Simulation summary

Formula  Symmetry  Theory  Remark  Electron effective mass [electron masses]
Zr2PtS4Se2  P3m1  rVV10  doubtful: the gap is so narrow that the bands may be inverted  0.56